Calculated properties

We ran PBEsol + Boltzmann transport with a constant mean free path on YAuIn [P-62m, No. 189] (cell and coordinates from the r²SCAN meta-GGA) (remark: the same calculation in r2SCAN missed its lab check; so anisotropic that a polycrystal's value can lie far from the mean) and found that its apparent carrier density from the size of the mean Hall coefficient at 295 K is 0.381 ×10²² cm⁻³ and its Hall mobility at 295 K per nm of mean free path is 6.81 cm²/(V s).

We ran r2SCAN ΔSCF on r2SCAN+rVV10 geometries on a C atom (in C5HF6O2, which has no bond to the surface; bonded to H and 2 C) of reacted hexafluoroacetylacetone (enol) (split into C5HF6O2 (with no bond to the surface) and H (on N)) on AlN(0001) with three NH2 and one NH3 per four outermost Al atoms, one on each (surface coverage 1.00 nm⁻²) (remark: not checked against measurements; the slab has an unscreened polarization field; other products may be lower) and found that its core-level C 1s binding-energy shift (relative to C bonded to H and 2 C in gaseous Hhfac) is -3.67 eV, its initial-state part of the C 1s shift (relative to C bonded to H and 2 C in gaseous Hhfac) is -2.55 eV and its final-state (screening) part of the C 1s shift (relative to C bonded to H and 2 C in gaseous Hhfac) is -1.12 eV.

When an acetylacetonate (acac) adlayer on Ni/Si-terminated NiSi(111) (1.54 nm² cell, acac: acetylacetonate) is calculated with rev-vdW-DF2 (remark: a forced packing, past saturation), the work function (3.2 per nm²) is 3.56 eV and the mean Bader charge per adsorbate (3.2 per nm²) is -1.84 e.

We ran RPBE ΔSCF on r2SCAN+rVV10 geometries on a surface Ru atom (bonded to 9 Ru, and to 2 O of the adsorbate; 1.1 Å below the adsorbate-free surface's top heavy atom) beside reacted O2 (split into 2 × O (on Ru)) on Ru(0001)-p(2×2)-O (θ = 1/4, hcp sites) (surface coverage 0.99 nm⁻²) (remark: other products may be lower) and found that its core-level Ru 3d5/2 binding energy (from the Fermi level, calibrated to one measured line) is 280.12 eV and its core-level Ru 3d5/2 binding-energy shift (relative to the substrate's own line) is 0.12 eV.

When the etch step (*O)2Si(CH3)2 + H2O(g) → (*O)2Si(CH3)(OH) + CH4(g) (H2O replacing CH3) on SiO2 (amorphous, Si-CH3 coverage 4.1 nm⁻²) (Si site with initial bond lengths Si-O 1.64, 1.65 Å and Si-C 1.84, 1.85 Å, breaking the 1.85 Å bond, 1.45 nm² cell) is calculated with HSE06-D3(BJ)//r2SCAN+rVV10 with a ωB97M-V cluster correction (remark: not checked against measurements; one patch of a glass that a learned potential made; one site of one small amorphous model), the adsorption energy before reaction (negative if bound) is -0.34 eV.

When an In atom (neighbours O at 2.14, 2.14, 2.15, 2.18 and 2.24 Å; nearest metal Zn at 3.08 Å; 2.29 Å from the defect) at an O vacancy (charge +1; the missing O was bonded to 2 In, 1 Ga and 1 Zn; nearest metals Ga at 1.9 Å, Zn at 2.0 Å, In at 2.2 Å, In at 2.3 Å and In at 3.7 Å) in amorphous InGaZnO4 (cooled at 270 K/ps) is calculated with HSE06 on r2SCAN geometries (remark: not checked against measurements; a learned potential made the glass; it may ionize in a larger cell; this method's Ga and In couplings were 30 to 70% too small in two measured radicals; the isotropic part lacks core polarization; this form is never the stable one in HSE06), the isotropic ¹¹⁵In hyperfine coupling is 878 MHz, the principal ¹¹⁵In hyperfine value (smallest in size) is 865 MHz, the principal ¹¹⁵In hyperfine value (middle in size) is 866 MHz and the principal ¹¹⁵In hyperfine value (largest in size) is 904 MHz.

We ran r2SCAN+rVV10 on bare 2×2-reconstructed Si(111) containing adatoms and rest atoms, following hydrogen adsorption to 11.7 × 10¹⁴ cm⁻² (simulation cell with a 1.53 nm² cross-section parallel to the surface) (remark: a rebuilt layer, which a real surface needn't reach; this method missed its lab check on level shifts) and found that its highest occupied level of the slab (relative to vacuum) is -4.92 eV and its lowest unoccupied level of the slab (relative to vacuum) is -3.63 eV.

We ran ωB97X-D3(BJ) on gaseous Si(OEt)3⁻ (singlet, anion of: triethoxosilicon) and found that its Hirshfeld charge on the Si atom is 0.03 e and its Hirshfeld charge on each ethoxo ligand is -0.34 e.

When monolayer MoTe2 is calculated with HSE06+D3(BJ)//r2SCAN+rVV10 (remark: a thin slab's edges, which may be those of its other face), the valence band maximum relative to the vacuum level is -5.21 eV and the conduction band minimum relative to the vacuum level is -3.70 eV.

We ran r2SCAN on r2SCAN+rVV10 geometries on Ga substituting for Zn at the 180° domain wall on (21-30) in wurtzite ZnO (IDB* wall with one kink per 2.5 unit cells, moving by kink propagation, q = +1, wall area per defect 89 Å²) (remark: not checked against measurements; uncorrected for its images' field, which can attract the wall) and found that its barrier for the wall to step through the defect (easier direction) is 0.554 eV, its barrier for the wall to step through the defect (harder direction) is 0.555 eV, its highest overall climb for the wall to pass the defect (easier direction) is 0.570 eV and its highest overall climb for the wall to pass the defect (harder direction) is 0.625 eV.

When wz-Al0.75Sc0.25N with O impurities on 6.25% of anion lattice sites, compensated by vacancies on 2.08% of cation lattice sites ((0001)-oriented film at +3% biaxial strain, single Al35Sc12N45O3 special quasirandom structure) is calculated with r2SCAN+rVV10, the effective coordination number of O is 2.7 and the mean bond length of O is 1.886 Å.

We ran r2SCAN+rVV10 on Li single atom on defective free-standing 1H-WSe2 monolayer with a four-atom vacancy (1 W + 3 neighbouring Se) cut from the upper side (at the site where it settles coming from above) and found that its Bader charge of Li is 0.88 e, its Hirshfeld moment of Li is 0.01 μB, its net spin moment is 1 μB, its shortest Li-Se distance is 2.44 Å and its shortest Li-W distance is 2.83 Å.